Simulation summary

An added P atom (bonded to 1 O at 1.66 Å and 2 Si at 2.32 to 2.33 Å; 0.4 Å into the Si from the interface) at a Si dangling bond (backed by two Si and one O) with P in place of the Si (charge 0; 0.4 Å into the Si from the interface) in a stack of HfO2 on Si(001) was studied in HSE06 hybrid DFT (remark: one small model of the interface), where its intrinsic-atomic-orbital (IAO) charge of P (ground state) equals 0.34 e.
Within HSEsol, Re_Zn in wurtzite ZnO (P6₃mc) (most stable configuration of each charge state) (remark: not checked against measurements) is found to have a relaxation volume (charge +3, Fermi level at the valence band top) of 17.2 Å³, a relaxation volume (charge +3, Fermi level at the conduction band bottom) of 24.3 Å³, a slope of the formation energy with tensile biaxial strain in the (001) plane (charge +3, Fermi level at the valence band top) of -266 meV/% and a slope of the formation energy with tensile strain under uniaxial stress along [100] (charge +3, Fermi level at the valence band top) of -73 meV/%.
Within ωB97M-V/C-PCM//B3LYP-D4, the Si-C bond-breaking step in wet etching of low-k OSG (modeled by the Si(OH)₃-CH₃ cluster) by aqueous F⁻ (explicit solvation by 6 further H2O, 1 mol dm⁻³ etchant, by an associative mechanism) (remark: this method missed its lab check) is found to have a Gibbs energy barrier at 25 °C (largest rise from the reactants or any minimum reached first) of 150.2 kJ/mol and a log10 of the Eyring rate per bond in s⁻¹ (25 °C, 1 mol/L of etchant) of -13.5.
Within r2SCAN+rVV10, the reaction O-H* + In(acac)3 → O-In(acac)2* + Hacac (first ligand exchange) on hydroxylated rutile SnO2(110), with 4.7 terminal OH and 4.7 bridging OH per nm² (1.29 nm² cell) (remark: crowded by its periodic images; sensitive to the slab's thickness; the saddle may be that of another motion) is found to have a zero-point correction to the activation barrier (from the adsorbed state) of -0.02 eV and a zero-point correction to the transition-state energy (relative to the separated reactants) of -0.03 eV.